## CoIr in R-3m, -2.4% (11-20) biaxial strain, out-of-plane dimension fixed
SevenNet-l3i5 (machine-learned potential) results
energy relative to the unstrained cell: 37.02 meV/atom
mean in-plane stress, positive in tension: -20.91 GPa

## eta2-CuAl, (001) biaxial strain, ε = +3%
PET-OMAD-S (machine-learned potential) results
energy relative to the unstrained cell: 14.95 meV/atom
mean in-plane stress, positive in tension: 5.609 GPa

## chalcopyrite magnesium silicon nitride, under uniaxial strain of -1.6% in the [001] direction
DFT-r2SCAN results
energy relative to the unstrained cell: 0.739 meV/atom
uniaxial stress, positive in tension: -1.362 GPa

## Li3AgH8N4 in I-4, (001) biaxial strain, ε = -3%
DFT-PBEsol results
energy relative to the unstrained cell: 3.397 meV/atom
mean in-plane stress, positive in tension: -1.902 GPa

## Pb3Se2Te in C2/m, -1% biaxial strain in the (001) plane
DFT (LDA) results
energy relative to the unstrained cell: 1.615 meV/atom
mean in-plane stress, positive in tension: -0.852 GPa

## SnGe in Imm2, +1% biaxial strain in the (001) plane, other dimensions held
PET-OMAD-S (machine-learned potential) results
energy relative to the unstrained cell: 1.922 meV/atom
mean in-plane stress, positive in tension: 1.045 GPa

## lead titanate in Amm2, (100) biaxial strain, ε = -3%
MACE-MPA-0 (machine-learned potential) results
energy relative to the unstrained cell: 10.39 meV/atom
mean in-plane stress, positive in tension: -4.817 GPa

## AsMn2SbO6 in R3m, (0001) biaxial strain, ε = +3%
PET-OMat-S (machine-learned potential) results
energy relative to the unstrained cell: 14.61 meV/atom
mean in-plane stress, positive in tension: 5.432 GPa

## Mo2WNbSe8 in Pmm2, (010) biaxial strain, ε = -1.5%
rev-vdW-DF2 results
energy relative to the unstrained cell: 6.242 meV/atom
mean in-plane stress, positive in tension: -3.150 GPa

## BaSbCl in Cc, under uniaxial strain of +1% in the [010] direction
SevenNet-0+D3(BJ) (machine-learned potential) results
remark: doubtful: it relaxed to a cell whose proportions differ from the given one's by over 8%
energy relative to the unstrained cell: 0.079 meV/atom
uniaxial stress, positive in tension: 0.073 GPa

## AlGaNP in P3m1, applied [11-20]–[1-100] shear of +4.5%
PET-OMat-S (machine-learned potential) results
energy relative to the unstrained cell: 6.397 meV/atom
shear stress: 2.937 GPa

## Nb2VN3 in C2/m, +2% biaxial strain in the (001) plane
PET-OMat-S (machine-learned potential) results
energy relative to the unstrained cell: 13.45 meV/atom
mean in-plane stress, positive in tension: 10.21 GPa